Simulation summary

Formula & Case & Method & Remark & Result \\
\hline
an isolated pair of neutral Ca and Tc atoms & lowest electronic state found, relative to the separate atoms & scalar-relativistic MP2 & not checked against measurements & interaction potential at an internuclear distance of 0.3 Å 6027.3 eV; interaction potential at an internuclear distance of 0.35 Å 4126.5 eV; interaction potential at an internuclear distance of 0.4 Å 2857.8 eV; interaction potential at an internuclear distance of 0.45 Å 2049.8 eV; interaction potential at an internuclear distance of 0.5 Å 1511.6 eV; interaction potential at an internuclear distance of 0.6 Å 870.3 eV \\
single gas-phase pair of neutral Sc atoms & pair energy minus the sum of the isolated-atom energies, lowest state found & scalar-relativistic PBE0 & not checked against measurements & interaction potential at an internuclear distance of 1.8 Å 1.371 eV; interaction potential at an internuclear distance of 2 Å 0.162 eV; interaction potential at an internuclear distance of 2.2 Å -0.229 eV \\
isolated system of one neutral iron atom and one neutral molybdenum atom & pair energy minus the sum of the isolated-atom energies, lowest state found & scalar-relativistic MP2 & not checked against measurements; far from CCSD(T), as second order isn't enough & interaction potential at an internuclear distance of 1.2 Å 26.42 eV; interaction potential at an internuclear distance of 1.8 Å 1.893 eV; interaction potential at an internuclear distance of 2 Å -5.377 eV \\
isolated system of one neutral chromium atom and one neutral nickel atom & pair energy minus the sum of the isolated-atom energies, lowest state found & scalar-relativistic MP2 & not checked against measurements; less sure, as one determinant describes the pair poorly; far from CCSD(T), as second order isn't enough & interaction potential at an internuclear distance of 1.3 Å 9.904 eV \\
isolated system of one neutral fluorine atom and one neutral hafnium atom & pair energy minus the sum of the isolated-atom energies, lowest state found & scalar-relativistic Hartree-Fock & not checked against measurements; lacks spin-orbit coupling, which matters here & interaction potential at an internuclear distance of 1.4 Å 2.756 eV; interaction potential at an internuclear distance of 1.5 Å -1.032 eV; interaction potential at an internuclear distance of 1.6 Å -3.254 eV \\
an isolated pair of neutral K and In atoms & lowest electronic state found, relative to the separate atoms & scalar-relativistic Hartree-Fock & not checked against measurements & interaction potential at an internuclear distance of 0.6 Å 982.0 eV; interaction potential at an internuclear distance of 0.7 Å 576.4 eV; interaction potential at an internuclear distance of 0.8 Å 351.0 eV; interaction potential at an internuclear distance of 0.9 Å 225.2 eV; interaction potential at an internuclear distance of 1 Å 150.9 eV; interaction potential at an internuclear distance of 1.1 Å 104.1 eV \\
isolated system of one neutral oxygen atom and one neutral silicon atom & pair energy minus the sum of the isolated-atom energies, lowest state found & scalar-relativistic ωB97M-V & not checked against measurements & interaction potential at an internuclear distance of 0.8 Å 69.13 eV; interaction potential at an internuclear distance of 0.9 Å 35.79 eV; interaction potential at an internuclear distance of 1 Å 15.41 eV; interaction potential at an internuclear distance of 1.1 Å 3.573 eV; interaction potential at an internuclear distance of 1.2 Å -3.014 eV; interaction potential at an internuclear distance of 1.3 Å -6.433 eV \\
isolated system of one neutral beryllium atom and one neutral bismuth atom & pair energy minus the sum of the isolated-atom energies, lowest state found & scalar-relativistic PBE0 & not checked against measurements & interaction potential at an internuclear distance of 0.15 Å 9530.5 eV; interaction potential at an internuclear distance of 0.2 Å 5326.0 eV; interaction potential at an internuclear distance of 0.25 Å 3322.0 eV; interaction potential at an internuclear distance of 0.3 Å 2205.0 eV; interaction potential at an internuclear distance of 0.35 Å 1512.9 eV; interaction potential at an internuclear distance of 0.4 Å 1069.6 eV \\
an isolated pair of neutral Mo and Ba atoms & lowest electronic state found, relative to the separate atoms & scalar-relativistic MP2 & not checked against measurements & interaction potential at an internuclear distance of 0.8 Å 651.2 eV; interaction potential at an internuclear distance of 0.9 Å 415.1 eV; interaction potential at an internuclear distance of 1 Å 271.5 eV; interaction potential at an internuclear distance of 1.1 Å 177.1 eV; interaction potential at an internuclear distance of 1.2 Å 117.4 eV; interaction potential at an internuclear distance of 1.3 Å 77.05 eV \\
isolated system of one neutral manganese atom and one neutral gold atom & pair energy minus the sum of the isolated-atom energies, lowest state found & scalar-relativistic LDA & not checked against measurements & interaction potential at an internuclear distance of 1.3 Å 38.60 eV; interaction potential at an internuclear distance of 1.4 Å 24.21 eV; interaction potential at an internuclear distance of 1.5 Å 14.71 eV; interaction potential at an internuclear distance of 1.6 Å 8.440 eV; interaction potential at an internuclear distance of 1.8 Å 1.145 eV; interaction potential at an internuclear distance of 2 Å -1.811 eV \\
isolated system of one neutral nickel atom and one neutral platinum atom & pair energy minus the sum of the isolated-atom energies, lowest state found & scalar-relativistic r2SCAN & not checked against measurements & interaction potential at an internuclear distance of 0.8 Å 430.0 eV; interaction potential at an internuclear distance of 0.9 Å 253.9 eV \\
isolated system of one neutral carbon atom and one neutral gallium atom & pair energy minus the sum of the isolated-atom energies, lowest state found & scalar-relativistic Hartree-Fock & not checked against measurements & interaction potential at an internuclear distance of 1.5 Å 1.471 eV; interaction potential at an internuclear distance of 1.6 Å -0.220 eV \\